Calculated properties

At the HISS level, CsCaHF2 (P4/mmm) shows a computed band gap of 6.12 eV.
At the r²SCAN level, neutral V_In (site 1 of 2) in In4Al3Sb7 (Imm2, no. 44) (28-atom cell) shows a mean outward NN displacement Δr around the defect of -0.342 Å and a maximum change in position of a host atom of 0.475 Å.
According to rev-vdW-DF2, Hf2PS2 (C2/m, no. 12) has a mean density of states in a window of roughly ±0.4 eV centred on EF of 0.292 states/eV per atom.
According to HSE, Ta_Nb in ScNbAs (P4/nmm, no. 129) (1 in 8) has a mean density of states in a window of roughly ±0.4 eV centred on EF of 0.428 states/eV per atom.
According to HSE, a neutral Pt-on-Sb antisite in SrPt5Sb (P-1) (42-atom cell) has a mean density of states in a window of roughly ±0.4 eV centred on EF of 0.557 states/eV per atom.
At the r²SCAN level, a Sr2PtIn6(10-10) slab (P-3m1, no. 164) (5.7 Å film) shows a computed band gap of 0.00 eV.
At the r²SCAN level, neutral V_O (next to 1 Fe and 1 Hf) in Ba3HfFe2O9 (P-3m1, no. 164) (30-atom cell) shows a total magnetization of the cell of 17.93 Bohr magnetons and a largest on-site spin moment of 3.969 Bohr magnetons.
According to GGA-PBEsol, Zn_Ga in Zr3GaN2 (P6_3/mmc, no. 194) (1 in 6) has a ΔE_sub of 1.01 eV.